formula  symmetry  method  remark  energy of mixing from PoO2 and PoS2 in the Fm-3m structure [meV/atom]
Po4S5O3  P-43m, no. 215  PET-MAD-S 1.6 (machine-learned potential)  doubtful: the cell and its end members may not have kept one structure  328.8
Po2S3O  Pn-3m, no. 224  DFT-LDA  doubtful: it includes the strain energy of another functional's geometry  253.5